First-principles data

formula; case; theory; remark; smallest bond length d(Si–Cl) [Å]; length of the longest silicon–chlorine bond [Å]; Si-Si bond distance [Å]; minimum Si–O bond distance to the substrate [Å]; longest adsorbate–surface Si–O bond [Å]; z coordinate relative to the highest non-hydrogen atom of the slab without adsorbate [Å]
clean monoclinic HfO2(001) surface; Si atom (bonded to 3 Cl and Si, and to 2 O of the surface) of intact adsorbed Si2Cl6, adsorbate coverage of 0.95 per nm²; r²SCAN+rVV10; "the surface is metastable, as it has a lower form; at best metastable, as a reacted form is lower"; 2.16; 2.34; 2.41; 1.75; 1.79; 1.1